Computed values

Q: What does PBEsol ΔSCF on r2SCAN+rVV10 geometries give for an N atom (bonded to 2 C and Si, and to Zn of the surface; one of 2 alike) of intact adsorbed SiMe2(NMe2)2 on bare non-crystalline InGaZnO<sub>4</sub> (coverage 0.86 per nm²) (remark: its lab check passed, but had no case like this; one small patch, and a learned potential made the glass)?
A: The binding energy E<sub>b</sub> of the nitrogen 1s level with respect to the vacuum level of the surface without adsorbates (calibrated to one measured line) is 405.86 eV.